Calculated properties

a 3-atom Pt cluster on bare rutile TiO2(110), lowest heaped or upright form / r2SCAN+rVV10 (remark: depends on the slab's thickness) / shortest Pt-Pt distance within the cluster 2.41 Å / shortest distance to a surface O atom 2.10 Å / net Bader charge on the cluster 0.26 e / net Hirshfeld spin moment on the cluster 0.0 μB / adhesion energy against the free cluster frozen in this shape (positive if bound) 4.30 eV
layered hexagonal (held flat) ZnO with Al on 12.5% of the cation sites and compensating vacancies on 6.25% of the cation sites, stress-free, one quasi-random Zn39Al6O48 cell / r2SCAN+rVV10 / mean Bader charge of Zn 1.31 e / mean Bader charge of Al 2.58 e / mean Bader charge of O -1.39 e
reaction 5 MoH2Cp2(g) + 9 SiH2Cl2(g) → Mo5Si3(s) + 10 CpH(g) + 6 SiHCl3(g) + 6 H2(g) / optB88-vdW//rev-vdW-DF2 (remark: this method missed its lab check, putting depositions too far uphill) / electronic reaction energy -2.33 eV / reaction free energy with each gas at 1 bar (200 °C) -7.54 eV / reaction free energy with each gas at 1 bar (300 °C) -8.65 eV / reaction free energy with each gas at 1 bar (400 °C) -9.74 eV
Ru(acac)3 adsorbed on Ru(0001) precovered with 5.7 CO per nm², 1.59 nm² cell, acac: acetylacetonate / optB88-vdW//rev-vdW-DF2 (remark: the same calculation in rev-vdW-DF2 missed its lab check on clean surfaces) / adsorption energy (negative if bound) -2.99 eV / change in adsorption energy from the clean surface (positive if weaker) 0.09 eV
the reaction AlH(CH3)2* → AlH(CH3)* + CH3* on Al/Ir-terminated IrAl(110) precovered with 2.9 PF3 per nm², 1.02 nm² cell / harmonic transition-state theory on RPBE//rev-vdW-DF2 (remark: the layer rearranges into a higher form than its reference, and a lower one may exist) / log10 of the reaction probability per collision from the gas (300 °C, if the layer doesn't block it) 0.0
α-Al2O3(0001) hydroxylated to 15.3 bridging OH/nm², reaction O-H* + O-Si(OH)3* → (O)2Si(OH)2* + H2O (condensation; following O-H* + SiCl4 → O-SiCl3* + HCl and then O-SiCl3* + H2O → O-SiCl2(OH)* + HCl and then O-SiCl2(OH)* + H2O → O-SiCl(OH)2* + HCl and then O-SiCl(OH)2* + H2O → O-Si(OH)3* + HCl; the grafted Si is bonded to one O of the surface), cell area 1.37 nm² / rev-vdW-DF2//r2SCAN+rVV10 (remark: not checked against measurements) / activation barrier 1.22 eV / reverse barrier (from the adsorbed products) 0.57 eV / overall barrier (largest rise from any state to a later one, desorption included) 1.25 eV
low-density amorphous InGaZnO4 (5.53 g/cm³), O atom (neighbours Zn at 1.95 Å (which has 4 O), In at 2.08 Å (5 O), In at 2.08 Å (5 O); 3.44 Å from the defect) at an O vacancy with one H 3.2 Å away (charge 0; as H on metal; the missing O was bonded to 3 In and 1 Ga; the metals nearest to the vacant site are In at 1.9 Å, Zn at 2.1 Å, In at 2.3 Å, Ga at 3.0 Å and Ga at 3.5 Å) / LAK on r2SCAN geometries (remark: not checked against measurements; a learned potential made the glass; this form is never the stable one in HSE06) / isotropic ¹⁷O hyperfine coupling -51.5 MHz / principal ¹⁷O hyperfine value (smallest in size) -41.5 MHz / principal ¹⁷O hyperfine value (middle in size) -42.0 MHz / principal ¹⁷O hyperfine value (largest in size) -71.1 MHz
the gas-phase reaction SiCl3(O2CH) → SiCl3 + O2CH / a collision-limit estimate on CCSD(T)//PBE0-D3(BJ) (remark: not checked against measurements; a large T1 diagnostic; the program warned about an electronic state) / log10 of an upper bound on the high-pressure rate constant in s⁻¹ (200 °C) -35.6 / log10 of an upper bound on the high-pressure rate constant in s⁻¹ (300 °C) -26.0 / log10 of an upper bound on the high-pressure rate constant in s⁻¹ (400 °C) -19.3
gaseous S(NMe2)2, name: bis(dimethylamido)sulfur / binary-encounter-Bethe (BEB) theory on G0W0 levels//ωB97X-D3(BJ) (remark: this method missed its lab check) / peak total electron-impact ionization cross section 21.1 Å²
hydroxyl-terminated hexagonal La2O3(0001) with a surface OH density of 10.0 nm⁻², surface O atom (bonded to H and 2 La, and to C of the adsorbate; 0.3 Å above the adsorbate-free surface's top heavy atom) beside intact adsorbed acetic acid, coverage = 0.83/nm2 / r2SCAN on r2SCAN+rVV10 geometries (remark: one of several forms of this termination; the surface is metastable, as it has a lower form; at best metastable, as a reacted form is lower; a bond of the surface opens; a little less sure, as it converged slowly) / Bader charge of O (with the core hole, counting its charge) -0.74 e
amorphous multicomponent oxide with In, Ga and Zn cations in a mole ratio of 3:2:1, O atom (bonded to 2 In and 1 Ga; to 3 In without the defect; 2.44 Å from the defect) at interstitial H (charge -1; as H on metal; nearest metals In at 1.8 Å, In at 1.9 Å, Zn at 3.0 Å, In at 3.2 Å and Ga at 3.2 Å) / r²SCAN (remark: such values missed their lab check; a learned potential made the glass; usually not the lowest form at this charge; includes a lasting rearrangement of the glass) / quadrupole coupling C_Q of ¹⁷O 5.60 MHz / field-gradient asymmetry η 0.13
initially bare C-type (bixbyite) Y2O3(111) after 2-for-1 substitution of Br for O at 0.5 O sites per square nanometer, reaction O(surface) + 2 HBr(g) → 2 Br(surface) + H2O(g), 1.94 nm² supercell / RPBE//r2SCAN+rVV10 (remark: not checked against measurements) / mean reaction energy (from zero up to this coverage) -2.99 eV
reaction Ni(CH2CHCH2)(Cp)* → Ni(CH2CHCH2)* + (Cp)* on Ni-terminated δ-Ni2Si(100) (axes b < a < c) precovered with 4.8 I per nm², supercell area of 1.05 nm² / r2SCAN+rVV10//rev-vdW-DF2 (remark: the same calculation in rev-vdW-DF2 missed its lab check on clean surfaces' barriers; the layer rearranges into a higher form than its reference, and a lower one may exist) / activation barrier from the adsorbed reactant 1.01 eV / energy of the transition state relative to the gas-phase reactant 0.02 eV
perovskite BaZrO3 with 1 Ba for Zr and 1 O vacancy in 8 formula units, lowest arrangement found, stress-free, space group P1, pseudocubic axes a ≤ b ≤ c / LDA (remark: not checked against measurements; the cell is polar, so this may be a frozen ferroelectric's response; includes local shifts around the defects) / ionic polarization from formal charges 20.0 μC/cm²
non-crystalline Ga-Zn oxide of metal composition Ga:Zn = 2:1, O atom (bonded to 2 Ga; 3.47 Å from the defect) at an O vacancy (charge 0; the missing O was bonded to 2 Ga and 1 Zn; nearest metals Ga at 1.7 Å, Zn at 1.7 Å, Ga at 2.4 Å, Ga at 3.2 Å and Ga at 3.5 Å) / LAK on r2SCAN geometries (remark: such values missed their lab check; a learned potential made the glass) / quadrupole coupling C_Q of ¹⁷O 4.18 MHz
ordered Mg0.75Cd0.25Te (P-43m, #215), K_i defect, chemically ordered alloy / r2SCAN+rVV10 / Bader charge of the K atom (defect charge +1) 0.68 e
AlV2C (P63/mmc, #194), Mo diffusion by exchange with a vacancy, replacing aluminum, with an aluminum-site vacancy as its partner / r²SCAN / magnetic moment of Mo (in the lowest state) 0 μB / relaxation volume (in the lowest state) 0.1 Å³ / shortest Mo-V distance (in the lowest state) 2.71 Å / shortest Mo-Al distance (in the lowest state) 2.85 Å
zircon-type HfSiO4, F_O–V_O complex, charge -2, spin 1/2, about Cs symmetry, nucleus: Hf with 7 O at 2.20 to 2.72 Å and 1 Si at 2.51 Å, with the most spin / HSE06 (remark: hardly checked against measurements for such a metal; the orbital term is left out, and may be large; the isotropic part lacks core polarization) / isotropic ¹⁷⁷Hf hyperfine coupling a -50.1 MHz / axial ¹⁷⁷Hf hyperfine coupling b (A∥ = a + 2b) -11.7 MHz
the reaction CH2CH2NH2* → CHCH2NH2* + H* on Co/Si-terminated CoSi2(110) / optB88-vdW//rev-vdW-DF2 (remark: not checked against measurements) / reaction energy (each species adsorbed separately) 0.22 eV
reaction SiO* → O* + Si* on Si-terminated Mo3Si(110) precovered with 11.8 O per nm², supercell area of 1.35 nm² / r2SCAN+rVV10//rev-vdW-DF2 (remark: the same calculation in rev-vdW-DF2 missed its lab check on clean surfaces' barriers; the layer has a lower arrangement that the search missed; the barrier may be too high, as the path starts above the reactants' lowest state; the saddle has no imaginary mode on a rigid slab; the surface itself rearranges; the layer rearranges into a higher form than its reference, and a lower one may exist; any barrier to entering the layer is left out) / energy of the transition state relative to the gas-phase reactant -1.45 eV
adsorbate-free TiN(100), one impact of a neutral 50 eV Ar atom, incident at 55° from the normal, on a line that passes 1.89 Å from N at the top and 1.72 Å from Ti 0.2 Å below the top, slab at 0 K, at the moment of the greatest force on the projectile / r2SCAN molecular dynamics (remark: one trajectory, not a mean) / force on the projectile 21.3 eV/Å / distance from the projectile to the nearest N atom 1.53 Å / depth of the projectile (below the host's highest atom, negative above it) -0.96 Å / kinetic energy of the projectile 25.62 eV
HCOOH* → COOH* + H* on Mo(110) precovered with 2.9 (CH3)3CN/nm², supercell area of 1.75 nm² / harmonic transition-state theory on RPBE//rev-vdW-DF2 / log10 of the backward rate constant in s⁻¹ (300 °C, per site at unit coverages) 5.4
BN (F-43m, #216), S_N–V_B complex, charge -2, atom: S with 3 B at 1.79 Å, part of the defect / r2SCAN ΔSCF (remark: such values missed their lab check, which had only other elements) / core-level S 2p binding-energy shift (relative to S on N's site at charge +1) -3.86 eV / initial-state part of the S 2p shift (relative to S on N's site at charge +1) -3.92 eV / final-state (screening) part of the S 2p shift (relative to S on N's site at charge +1) 0.06 eV
bare C54-phase TiSi2(001), Cl atom (in Cl4W; bonded to W, and to Ti of the surface; one of 4 alike) of reacted WCl5 (split into Cl4W (on Si and Ti) and Cl (on Ti)), coverage = 0.64/nm2 / r2SCAN ΔSCF on r2SCAN+rVV10 geometries (remark: not checked against measurements; the thin slab distorts; the surface is metastable, as it has a lower form; other products may be lower) / core-level Cl 2p3/2 binding-energy shift (relative to Cl bonded to H in gaseous HCl, after adding the adsorbate-free surface's work function) -4.73 eV / initial-state part of the Cl 2p3/2 shift (relative to Cl bonded to H in gaseous HCl, after adding the adsorbate-free surface's work function) -0.67 eV / final-state (screening) part of the Cl 2p3/2 shift (relative to Cl bonded to H in gaseous HCl, after adding the adsorbate-free surface's work function) -4.06 eV